| Crystal | Case | Theory | Remark | Infrared intensity (per cell, field normal to the surface) [km/mol] |
|---|---|---|---|---|
| α-quartz SiO$_{2}$(0001) with a geminal silanol density of 9.7 nm⁻² | band of the bend of OH bonded to Si (3 modes per cell) at the reacting site before the step O-H* + SiMe3(NMe2) → O-SiMe3* + HNMe2, A$_{cell}$ = 1.4 nm² | r²SCAN+rVV10 | not checked against measurements | 12 |